Task: estimate the r²SCAN+rVV10 result for the (1 0 0) Ca3ZnTe4 surface (space group P-43m).
Answer: ionization energy 5.31 eV

Task: estimate the r²SCAN, with independent particles result for TmMn6Sn6 (space group P6/mmm).
Answer: film's extinction coefficient k at 193 nm 2.38 and film's refractive index n at 193 nm 1.35

Task: estimate the r²SCAN result for RbNb4HO5 (space group P4/mmm).
Answer: net moment 0.00 μB/atom

Q: What does r²SCAN+rVV10, harmonic give for ordered GaSb0.25As0.75 (space group P-43m)?
A: The lowest phonon among the waves that double the cell (negative if imaginary) by r2SCAN is 53 cm⁻¹, the highest phonon at Γ without the LO shift by r2SCAN is 256 cm⁻¹, the lowest optical phonon at Γ (negative if imaginary) by r2SCAN is 71 cm⁻¹, the mean phonon frequency by r2SCAN is 172 cm⁻¹, the zero-point energy by r2SCAN is 32.1 meV per atom and the ratio of the lowest phonon gap's upper edge to its lower (1 if there is no gap) by r2SCAN is 1.